Simulation summary

orthorhombic Sc3Se4 (Cmmm, orthorhombic), (201) slab | DFT (r2SCAN) | surface energy 0.46 J m-2
trigonal Ni25Si9 (P-3, trigonal), (01-13) slab, no spin | DFT (r2SCAN) | surface energy 2.32 J m-2
hexagonal VMnP (P-62m, hexagonal), (140) slab | r²SCAN+rVV10 | surface energy 2.04 J m-2
monoclinic MgAl6GeP8 (Pm, monoclinic), (021) slab | DFT (r2SCAN) | surface energy 0.89 J m-2
cubic Ni2ZnGa (Fm-3m, cubic), (110) slab, no spin | DFT (r2SCAN) | surface energy 1.49 J m-2
orthorhombic NiIrSn2 (Pnnm, orthorhombic), (120) slab, no spin | r²SCAN+rVV10 | surface energy 1.60 J m-2
HfMn6Sn6 (P6/mmm), (10-10) surface | DFT (r2SCAN) | surface energy 0.99 J m-2
tetragonal Hg3BeSe4 (I-42m, tetragonal), (102) slab | r²SCAN+rVV10 | surface energy 0.37 J m-2
trigonal CsPtGa2 (P-3m1, trigonal), (0001) slab | r²SCAN+rVV10 | surface energy 0.17 J m-2
monoclinic Ca2Al2S5 (C2/c, monoclinic), (010) slab | DFT (r2SCAN) | surface energy 0.38 J m-2
trigonal Li3Ga2N3 (P3m1, trigonal), (01-12) slab | DFT (r2SCAN) | surface energy 1.13 J m-2
tetragonal LaNi2SbP (P4/nmm, tetragonal), (103) slab, no spin | DFT (r2SCAN) | surface energy 1.08 J m-2
tetragonal Ti2Fe4SnSi (P4/mmm, tetragonal), (210) slab | DFT (r2SCAN) (remark: may be polar) | surface energy 2.26 J m-2
hexagonal YRh2 (P6_3/mmc, hexagonal), (20-23) slab | DFT (r2SCAN) | surface energy 1.96 J m-2
Zn2Ti3O8 (P21/c), (100) surface | DFT (r2SCAN) | surface energy 0.98 J m-2
trigonal Fe12CN2 (P312, trigonal), (10-12) slab | DFT (r2SCAN) | surface energy 1.92 J m-2
SrCaZn2O4 (P21/m), (101) surface | DFT (r2SCAN) | surface energy 0.87 J m-2
rhombohedral CsTiTe2 (R-3m, rhombohedral), (10-14) slab | r²SCAN+rVV10 | surface energy 0.26 J m-2
BaSb3 (C2/m), (111) surface | r²SCAN+rVV10 | surface energy 0.52 J m-2
tetragonal AgI (I4/mmm, tetragonal), (101) slab | r²SCAN+rVV10 (remark: perhaps lowered by a distortion) | surface energy 0.28 J m-2
Cu6AgAu5 (C2/m), (110) surface | DFT (r2SCAN) | surface energy 1.25 J m-2
triclinic K2(NO2)(NO3) (P-1, triclinic), (001) slab | DFT (r2SCAN) | surface energy 0.17 J m-2
tetragonal ReTe3 (I4mm, tetragonal), (101) slab | r²SCAN+rVV10 (remark: perhaps lowered by a distortion) | surface energy 0.12 J m-2
monoclinic SrPb2S3 (C2/m, monoclinic), (11-1) slab | r²SCAN+rVV10 | surface energy 0.53 J m-2
monoclinic ThZrO4 (P2_1, monoclinic), (11-1) slab | DFT (r2SCAN) (remark: may be polar) | surface energy 1.30 J m-2
trigonal InSiAsO6 (P-31c, trigonal), (11-24) slab | DFT (r2SCAN) | surface energy 1.48 J m-2
Be2GaGeSiN5 (C2221), (111) surface | DFT (r2SCAN) (remark: may be polar) | surface energy 2.60 J m-2
K3Ca12Bi4Se3I3Br6 (Pm-3n), (211) surface | DFT (r2SCAN) | surface energy 0.51 J m-2
LuWO4Cl (P-1), (100) surface | DFT (r2SCAN) (remark: perhaps lowered by a distortion) | surface energy 0.66 J m-2
YAlS3 (Pnma), (100) surface | DFT (r2SCAN) | surface energy 0.70 J m-2
CuMgSi3N5 (Cc), (100) surface | r²SCAN+rVV10 (remark: may be polar) | surface energy 2.29 J m-2
tetragonal ZnBeO2 (I-42d, tetragonal), (103) slab | DFT (r2SCAN) | surface energy 1.60 J m-2